{"compound": "ordered Si₀.₅Ge₀.₂₅Sn₀.₂₅", "space_group": "No. 160", "method": "GGA-PBEsol", "energy of formation [eV/atom]": 0.10}
{"compound": "ordered ZnSe₀.₇₅S₀.₂₅", "space_group": "No. 215", "method": "MS2", "remark": "doubtful: it includes the strain energy of another functional's geometry", "energy of formation [eV/atom]": -0.68}
{"compound": "ordered Si₀.₇₅Ge₀.₂₅O₂", "space_group": "No. 5", "method": "PBE+D3", "remark": "doubtful: it includes the strain energy of another functional's geometry", "energy of formation [eV/atom]": -2.55}
{"compound": "NaLiZrMoO₆", "space_group": "No. 146", "method": "GGA-PBE", "energy of formation [eV/atom]": -2.43}